crystal & space group & case & functional & result & experiment \\
\hline
Sn$_5$Si$_3$ (tin silicide) & Pm & - & r2SCAN meta-GGA & volume per atom 29.1 Å³/atom & - \\
rutile lead dioxide & - & -0.75% uniaxial deformation along [100] & HSE06 hybrid DFT & computed E$_g$ 0.35 eV & unstrained PbO2 (β, P42/mnm): optical gap = 1.7 eV \\
Ga$_4$AlBN$_6$ & R3 & pressurized to 8 GPa & DD-PBE0+SOC & computed E$_g$ 4.63 eV & - \\
Al$_3$BN$_4$ & P$\bar{4}$3m & pressurized to 3 GPa & HSE06 hybrid DFT & computed E$_g$ 4.66 eV & - \\
LiHfPtAl & F-43m & on the lattice of LiHfPtIn & HSE06 hybrid DFT & computed E$_g$ 1.52 eV & - \\
CsScO$_2$ (cesium scandium oxide) & P6$_3$/mmc & - & r2SCAN+SOC & electron band mass 0.43 m_e & - \\
W$_3$As$_4$ (tungsten arsenide) & I4/mmm & - & r2SCAN meta-GGA & computed E$_g$ 0.00 eV & - \\
ZrTi$_3$C$_2$S$_2$ & P3m1 & - & r2SCAN meta-GGA & computed E$_g$ 0.00 eV & - \\